Calculated properties

indium(III) phosphide, defect pair of phosphorus-site selenium and a vacant phosphorus site, charge +1, spin 1/2, about C1 symmetry, nucleus: In with 4 P at 2.55 to 2.57 Å, 8.4 Å from the atom with the most spin / DD-PBE0 on HSE06 geometries (remark: this charge is never the stable one) / net spin on the atom (in its Voronoi cell): 0.016 electrons
α-cristobalite SiO₂(101) at 4.9 NH₂/nm², etch step (*O)2SiF2 + HF(g) → (*O)SiF3 + *OH (HF breaking the Si-O back bond, with a neighbouring group of the surface as the proton's relay; once the site has reacted with 1 HF), in-plane cell area of 1.63 nm² / HSE06-D3(BJ)//r2SCAN+rVV10 (remark: r2SCAN+rVV10 missed its lab check on barriers; the surface is metastable, as it has a lower form) / activation barrier (from the adsorbed state): 0.81 eV / transition-state energy (relative to the separated reactants): 0.20 eV / reverse barrier: 0.59 eV
amorphous InGaO_x (In/Ga = 1/2), O atom (bonded to 2 In and 1 Ga at 1.79 to 2.23 Å), quenched structure 4, no defects / r²SCAN (remark: such values missed their lab check; a learned potential made the glass) / quadrupole coupling C_Q of ¹⁷O: 5.33 MHz / field-gradient asymmetry η: 0.47
second transition state in the aqueous cleavage of the Si-C bond of Si(OH)3-CH2F (a cluster model of a low-k film, as made or after a plasma) by acid hydrolysis with H3O⁺, 3 further explicit waters, etchant at 1 mol/L, associative path; at this point: Si-C breaks and 2 H transfers / ωB97M-V/SMD//B3LYP-D4 / Si-C Wiberg bond order (bond to the leaving group): 0.37 / intrinsic atomic orbital charge on the central Si: 1.85 e / intrinsic atomic orbital charge on the leaving C: -0.39 e
hydroxylated h-La₂O₃(0001) slab carrying 10.0 OH groups per nm², band of the O-H stretch of OH bonded to Hf and La (one mode per cell) at the reacting site after the step O-H* + O-HfCl3* → (O)2HfCl2* + HCl (earlier: HfCl4 binds at O-H and loses Cl as HCl), simulation cell of 1.2 nm² / r2SCAN+rVV10 (remark: not checked against measurements; one of several forms of this termination; the product may have lower forms) / infrared intensity (per cell, field normal to the surface): 12 km/mol
gaseous GeClBr2, name: dibromochlorogermyl radical / binary-encounter-Bethe (BEB) theory on G0W0 levels//ωB97X-D3(BJ) (remark: not checked against measurements) / total electron-impact ionization cross section at 70 eV: 15.2 Å² / total electron-impact ionization cross section at 100 eV: 14.1 Å² / total electron-impact ionization cross section at 200 eV: 10.5 Å² / total electron-impact ionization cross section at 500 eV: 5.84 Å² / total electron-impact ionization cross section at 1000 eV: 3.46 Å²
amorphous phase of In-Ga-Zn-O with 2:3:1 cation stoichiometry, O atom (bonded to 1 In, 1 Ga and 1 Zn; 3.83 Å from the defect) at an O vacancy with one H 3.4 Å away (charge -1; as H on metal; the missing O was bonded to 2 In, 1 Ga and 1 Zn; the metals nearest to the vacant site are In at 1.5 Å, In at 1.8 Å, In at 2.6 Å, In at 2.8 Å and Ga at 3.4 Å) / r²SCAN (remark: such values missed their lab check; a learned potential made the glass; metals trap two of the electrons, and in HSE06 such forms are almost never as stable as charge +1) / quadrupole coupling C_Q of ¹⁷O: -4.75 MHz / field-gradient asymmetry η: 0.89
(001) facet of SnF₄, top Sn atom (originally bonded to 6 F) carrying 1 acnac (the surface has 1 F fewer; acnac = 4-iminopent-2-en-2-olate), cell area 1.65 nm² / r2SCAN+rVV10 / Bader charge of the Sn atom: 2.73 e / total Bader charge of the ligands: -0.37 e / outward displacement of the Sn atom: 0.38 Å / length of the Sn atom's shortest bond to the surface: 2.12 Å / number of the Sn atom's remaining bonds to the surface: 4
the reaction CH3C* → CH3* + C* on Si/Ti-terminated Ti5Si3(0001) / harmonic transition-state theory on optB88-vdW//rev-vdW-DF2 (remark: the same calculation in rev-vdW-DF2 missed its lab check on barriers; the program warned about an electronic state; the barrier may be far too high, as the top wasn't joined to the reactant; no saddle, as the path falls straight to the products) / log10 of the forward rate constant in s⁻¹ (200 °C): 2.2 / log10 of the forward rate constant in s⁻¹ (300 °C): 3.9 / log10 of the forward rate constant in s⁻¹ (400 °C): 5.1
EtSH adsorbed on bare WC(0001), ending in W, molecularly adsorbed at 1.14 per nm² / r2SCAN+rVV10 (remark: at best metastable, as a reacted form is lower in r2SCAN+rVV10) / deformation energy of the surface: 0.09 eV / deformation energy of the adsorbate: 0.04 eV / interaction energy of the deformed adsorbate and surface: -2.03 eV / nonlocal dispersion term of the adsorption energy: -0.42 eV
Cl-modified Al(110) (4.4 Cl nm⁻² added to the bare surface), recoil ejection of AlCl from the surface, kick along the outward normal to the group fragment of 1 Al and 1 Cl as a whole with ligands that it shared with its neighbours, which has 7 Al-Al, 1 Al-Cl and 1 Cl-Al bonds to the surface and whose Al lies 2.12 Å below the highest atom, 0.90 nm² cell at 0 K, one trajectory after a recoil of 3.208 eV / r2SCAN molecular dynamics / magnetic moment within the fragment of 1 Al and 1 Cl's atomic spheres (at 186.82 fs): 0.00 μB / magnetic moment within the fragment of 1 Al and 1 Cl's atomic spheres (at 241.36 fs): 0.00 μB
InGaZnO₄ in the amorphous state, O atom (neighbours In at 2.05 Å (which has 5 O), In at 2.10 Å (5 O), In at 2.15 Å (5 O)), defect-free quenched configuration #4, spectral broadening 1 eV, measured ZnO peak used as the energy calibration standard / r2SCAN with half a core hole (remark: such values missed their lab check; a learned potential made the glass) / onset of the O K-edge absorption (where the cross-section reaches 0.25 Mb): 531.13 eV / centroid of the O K-edge absorption (over 528 to 548 eV): 538.32 eV / peak energy of the O K-edge absorption (1st of 5 peaks): 532.8 eV / peak energy of the O K-edge absorption (2nd of 5 peaks): 536.0 eV / peak energy of the O K-edge absorption (3rd of 5 peaks): 538.1 eV / peak energy of the O K-edge absorption (4th of 5 peaks): 540.3 eV
bare (010)-oriented β-Ga₂O₃ surface, surface O atom (bonded to 2 Ga, and to Al of the adsorbate; level with the adsorbate-free surface's top heavy atom) beside reacted AlMe2Cl (split into CH3AlCl (on Ga and O) and CH3 (on Ga)), adsorption density 0.73 nm⁻² / r2SCAN ΔSCF on r2SCAN+rVV10 geometries (remark: its lab check passed, but had no case like this; the surface is metastable, as it has a lower form; other products may be lower) / core-level O 1s binding energy (from the vacuum level of the adsorbate-free surface, calibrated to one measured line): 536.80 eV / core-level O 1s binding-energy shift (relative to the substrate's own line): 0.46 eV / initial-state part of the O 1s shift (relative to the substrate's own line): 0.26 eV / final-state (screening) part of the O 1s shift (relative to the substrate's own line): 0.20 eV
aluminium nitride, defect pair of aluminum-site boron and a nitrogen interstitial, charge 0, spin 1/2, about Cs symmetry, nucleus: Al with 4 N at 1.88 to 1.91 Å, 4.21 Å from the atom with the most spin, mean of 2 alike / HSE (remark: the isotropic part lacks core polarization) / principal ²⁷Al hyperfine value (smallest in size): 4.22 MHz / principal ²⁷Al hyperfine value (middle in size): 4.44 MHz / principal ²⁷Al hyperfine value (largest in size): 6.07 MHz
reaction Ir(MeCp)(cod)* → Ir(cyclo[CCH2CH2CHCHCH2CH2CH])(MeCp)* + H* on Ir(211) precovered with 7.7 NH per nm², 1.82 nm² cell, cod: 1,5-cyclooctadiene / harmonic transition-state theory on optB88-vdW//rev-vdW-DF2 (remark: the same calculation in rev-vdW-DF2 missed its lab check on clean surfaces' barriers; DFT didn't follow the whole path; may be too fast, as any rise to the separated fragments isn't counted) / log10 of the forward rate constant in s⁻¹ (200 °C): -3.7 / log10 of the forward rate constant in s⁻¹ (300 °C): -1.5 / log10 of the forward rate constant in s⁻¹ (400 °C): 0.0
ligand-exchange pathway from Co(CH₂CHCH₂)(CO)₃ + TiCl₄ to CoCl(CO)₃ + Ti(CH₂CHCH₂)Cl₃ in the gas phase / PW6B95-D3(BJ)//ωB97X-D3(BJ) (remark: not checked against measurements) / reaction enthalpy at 298 K: 47.1 kJ/mol
reaction Co(CO)₃(NO)* → Co(CO)₃* + NO* on Si-terminated CoSi₂(111) whose surface already holds 5.4 CH₃ per nm², A = 1.12 nm² / optB88-vdW//rev-vdW-DF2 (remark: the same calculation in rev-vdW-DF2 missed its lab check on clean surfaces' barriers; the surface itself rearranges; the clean surface's value is doubtful; it binds differently on the clean surface) / energy of the transition state less that on the clean surface, both relative to the gas: -0.69 eV
amorphous In-Ga-Zn oxide (In:Ga:Zn = 1:1:2), Zn atom (bonded to 4 O at 1.98 to 2.02 Å), defect-free, quenched sample 8 / HSE06 on r2SCAN geometries (remark: such values missed their lab check; a learned potential made the glass) / quadrupole coupling C_Q of ⁶⁷Zn: -11.8 MHz
2×1-reconstructed (100) face of silicon with one hydrogen atom chemisorbed on every dimer atom, band of the symmetric Ir-O stretch of O bonded to C and Ir (mixed with the C-C stretch of CH3 bonded to C; one mode per cell) at the reacting site after the step Si-H* + Ir(acac)3 → Si-Ir(acac)2* + Hacac, simulation cell of 1.2 nm² / GGA-PBEsol (remark: the product may have lower forms) / harmonic wavenumber: 479 cm-1
O interstitial near the Al₂O₃/4H-SiC(0001) interface, 4.6 Å into the amorphous Al2O3 from interface 2, the C face, (000-1), of 4H-SiC against Al2O3, bonded to 3 Al at charge -2 / r²SCAN (remark: one site in one model; shallow levels aren't counted) / stable charge across the gap of 4H-SiC: -2 e
(2×1) Si₀.₅Ge₀.₅(100) with one hydrogen atom chemisorbed on each atom of the surface dimers, etch step (*Ge)2(*SiH)Ge• + CH2F2(g) → (*Ge)2(*SiH)GeF + CH2F(g) (the dangling bond taking F from CH2F2), in-plane cell area of 1.22 nm² / HSE06-D3(BJ)//r2SCAN+rVV10 (remark: this method missed its lab check on barriers; one random arrangement of the alloy; semilocal DFT tends to lower or remove radicals' barriers) / activation barrier (from the adsorbed state): 1.46 eV / transition-state energy (relative to the separated reactants): 1.28 eV / reverse barrier (from the adsorbed products): 1.05 eV / overall barrier (largest rise from any state to a later one, desorption included): 1.46 eV
aqueous oxidation of the Si-Si bond of Si(NH2)3-SiH3 (a cluster model of silicon-rich nitride) by H2O2, reactants plus 3 explicit H2O, etchant conc. 1 M, multistep oxidative route / ωB97M-V/SMD//B3LYP-D4 (remark: this method missed its lab check) / electronic energy of the reactant complex relative to the separated reactants: -47.4 kJ/mol / electronic energy of the first transition state relative to the separated reactants (Si-O forms): -16.1 kJ/mol / electronic energy of the intermediate relative to the separated reactants (adduct): -85.9 kJ/mol / electronic energy of the second transition state relative to the separated reactants (Si-O forms, Si-Si breaks and O-O breaks): -26.4 kJ/mol / electronic energy of the product complex relative to the separated reactants: -671.8 kJ/mol
otherwise H-saturated 2×1 Si₀.₇₅Ge₀.₂₅(001) surface, band of the rock of SiH3 bonded to Si (mixed with the motion of the slab's own bonds; 4 modes per cell) at the reacting site after the step Si2H6(g) → SiH3* + SiH3* (at the two atoms of one dimer (bare Si and bare Si)), simulation cell of 2.4 nm² / r2SCAN+rVV10 (remark: not checked against measurements; the product may have lower forms) / infrared intensity (per cell, field normal to the surface): 1.0 km/mol
Pt at the Cu(111)/TiN(111) coincidence interface with Ti-terminated TiN, most open Cu site substituted (one solute per 0.66 nm²), 4:3 commensurate cells, misorientation 30°, TiN strains -2.4% and -2.4% / r²SCAN (remark: not checked against measurements; an idealized interface, with no sites tried inside the TiN) / segregation energy from a substitutional site in bulk Cu (negative if bound): -0.48 eV
the first intermediate in the aqueous cleavage of the Si-N bond of Si(NH2)(OH)2-N(SiH3)2 (a cluster model of silicon nitride) by H2F3⁻, 3 further explicit waters, etchant at 1 mol/L, associative path; at this point: adduct / B3LYP-D4/C-PCM / Si-N distance (bond to the leaving group): 1.751 Å / Si-F distance (new bond): 1.733 Å / angle between the new bond and the bond to the leaving group: 92 degrees
otherwise Cl-covered Ge(001)-2×1, reaction Br* + H* → HBr(g) (recombinative desorption) at the two atoms of one dimer (Ge-Br and Ge-H), 2.56 nm² cell / rev-vdW-DF2//r2SCAN+rVV10 (remark: not checked against measurements) / reaction energy (to the separated products): 1.71 eV / reaction energy (to the adsorbed products, before desorption): 1.16 eV / desorption energy of the gaseous product: 0.54 eV
alpha-aluminium oxide [No. 167], defect pair of aluminum-site hafnium and aluminum-site silicon, charge 0, atom: Si with 3 O at 1.72 Å, part of the defect / PBEsol ΔSCF on r2SCAN geometries (remark: such values missed their lab check; the frozen core may make Si's shifts 10 to 20% too large) / core-level Si 2p binding-energy shift (relative to Si on Al's site at charge +1): -2.81 eV
reaction Ni(iPr-amd)2* → Ni(CH3CH(CH3)NC(CH3)NC(CH3)CH3)(iPr-amd)* + H* on Al/Ni-terminated NiAl(110) precovered with 0.6 iPr-amd per nm², 1.64 nm² cell, iPr-amd: N,N'-diisopropylacetamidinate / harmonic transition-state theory on optB88-vdW//rev-vdW-DF2 (remark: the same calculation in rev-vdW-DF2 missed its lab check on clean surfaces' barriers; the layer rearranges into a higher form than its reference, and a lower one may exist; may be too fast, as any rise to the separated fragments isn't counted) / log10 of the forward rate constant in s⁻¹ (200 °C): -0.8 / log10 of the forward rate constant in s⁻¹ (300 °C): 1.7 / log10 of the forward rate constant in s⁻¹ (400 °C): 3.5
4H-carborundum, defect pair of silicon-site arsenic and hydrogen in an interstitial position, at the h site of Si, total magnetic moment 0 μ_B for q = +2 and 1 μ_B for q = +1, metastable configuration for q = +1 / DD-r2SCAN + one-dimensional multiphonon theory with HSE06 coupling (remark: one charge is never the lowest (negative U); the pair isn't bound at some charges; one vibration describes it poorly; such values missed their lab check badly, and real capture can be far faster) / direct multiphonon capture cross-section at 300 K (hole capture at charge +1): 2.7e-18 cm²
SiH₂I₂(a) → SiHI₂(a) + H(a) on Si-terminated C54-TiSi₂(111) with 8.8 atoms/nm² of predeposited Si, A = 1.36 nm² / harmonic transition-state theory on RPBE//rev-vdW-DF2 / log10 of the backward rate constant in s⁻¹ (300 °C, per site at unit coverages): -0.1 / log10 of the reaction probability per collision from the gas (300 °C): -15.0
Fe cluster with 2 atoms on Ti(0001), putative global minimum, unreacted with the surface / GGA-PBEsol (remark: the same calculation in r2SCAN+rVV10 missed its lab check; the program warned about an electronic state; the slab's magnetism may be an artefact; its magnetic state differs between methods) / energy per atom relative to the bulk metal: 0.44 eV / binding energy per atom against free atoms (positive if bound): 5.22 eV
isolated N adatom on the bare TaC(100) surface / rev-vdW-DF2 (remark: not checked against measurements) / adsorption energy from the free atom (negative if bound): -5.414 eV